DFT results

## In4Ga2P3Sb3 [Cm]
MACE-MPA-0+D3(BJ) (machine-learned potential) results
bulk modulus K: 57 GPa

## wurtzite BP [P63mc]
rev-vdW-DF2 results
bulk modulus K: 165 GPa
expt.: BP (F-43m): bulk modulus = 173 GPa

## HfVGe2 [R-3m]
PET-OMat-S (machine-learned potential) results
bulk modulus K: 131 GPa

## ordered In0.5Sc0.5N [C2/m]
PET-MAD-S 1.6+D3(BJ) (machine-learned potential) results
bulk modulus K: 199 GPa

## LuLaTa2O8 [P2]
SevenNet-l3i5 (machine-learned potential) results
bulk modulus K: 102 GPa

## FePd (iron palladium) [R-3m]
EAM (force field) results
bulk modulus K: 172 GPa

## K4SnS4 [P-43m]
DFT-PBE results
bulk modulus K: 16 GPa

## SnSi5C6 [Cm]
PET-OMAD-S (machine-learned potential) results
bulk modulus K: 196 GPa

## TaNbN2 [P3m1]
PET-OMAD-S (machine-learned potential) results
bulk modulus K: 250 GPa

## Al3P2As [Imm2], on the lattice of Ga3P2As
MACE-MPA-0 (machine-learned potential) results
bulk modulus K: 89 GPa

## TlAlSb2 [P-4m2]
DFT-PBEsol results
bulk modulus K: 44 GPa

## Ta4GeC3 [P-43m], on the lattice of Ti4GeC3
PET-OMAD-S (machine-learned potential) results
bulk modulus K: 235 GPa

## MoVAl [I4mm]
PET-OMat-S (machine-learned potential) results
bulk modulus K: 162 GPa

## Ni3Si [Pm-3m]
PET-OMat-S (machine-learned potential) results
bulk modulus K: 215 GPa

## CsCl-type iron monoaluminide
DFT-PBEsol results
bulk modulus K: 191 GPa
expt.: bulk modulus = 138 GPa (298 K, isothermal)

## B3NPAs [P3m1]
PET-OMat-S (machine-learned potential) results
bulk modulus K: 165 GPa

## B3AlN2P2 [P3m1]
MACE-MPA-0 (machine-learned potential) results
bulk modulus K: 175 GPa

## ordered Sn0.5Ge0.25Si0.25 [Pm]
MACE-MPA-0 (machine-learned potential) results
bulk modulus K: 52 GPa

## zinc-blende Si0.5Ge0.5
DFT (LDA) results
bulk modulus K: 86 GPa

## Li2ZrWO6 [P4/m]
r²SCAN+rVV10 results
bulk modulus K: 151 GPa

## zinc-blende aluminium phosphide [F-43m]
GFN1-xTB (tight binding) results
bulk modulus K: 71 GPa
expt.: bulk modulus = 95 GPa

## LaHg3 [Pm-3m]
DFT-PBEsol results
bulk modulus K: 60 GPa

## PdS [P42/mmc]
DFT (r2SCAN) results
bulk modulus K: 109 GPa

## CaSi2 (calcium disilicide) [P4_332]
PET-OMat-S (machine-learned potential) results
bulk modulus K: 66 GPa

## YSc4InN6 [Cm]
DFT-PBEsol results
bulk modulus K: 196 GPa

## Sc2YAlO6 [P-6m2]
SevenNet-l3i5+D3(BJ) (machine-learned potential) results
bulk modulus K: 165 GPa

## CdCl2 (cadmium(II) chloride) [R-3m]
PET-OMAD-S+D3(BJ) (machine-learned potential) results
bulk modulus K: 26 GPa

## Cs2FeCl4 [I4/mmm]
SevenNet-l3i5 (machine-learned potential) results
bulk modulus K: 17 GPa

## SnAl2 [P-3m1]
PET-MAD-S 1.6 (machine-learned potential) results
bulk modulus K: 63 GPa

## IrSi (iridium monosilicide) [P2_13]
DFT-PBE results
bulk modulus K: 247 GPa

## YSc2InN4 [I-4m2]
DFT-PBEsol results
bulk modulus K: 188 GPa

## Al3AsBi2 [P3m1]
DFT-PBEsol results
bulk modulus K: 50 GPa